Substitutional tungsten (W_Ge) in germanium (Ge) (at the measured lattice, charge 0, spin 1, about Td symmetry, nucleus: Ge with 4 Ge at 2.45 Å, 4.03 Å from the atom with the most spin, mean of 12 alike) was studied in DD-PBE0 on HSE06 geometries, where its N↑ − N↓ in the atom's Voronoi cell equals 0.017 electrons.